Formula	System	Method	Remark	Stable charge with the Fermi level at the VBM of 4H-SiC [e]	Stable charge with the Fermi level at the CBM of 4H-SiC [e]
interstitial H near the interface of SiO2 on the polar faces of 4H-SiC (model 3)	5.0 Å into the 4H-SiC from interface 1, the Si face, (0001), of 4H-SiC against SiO2, bonded to 1 C + 1 Si at charge +1, bonded to 4 Si at charge -1	TASK	one site in one model; shallow levels aren't counted; its depth differs with its charge	1	-1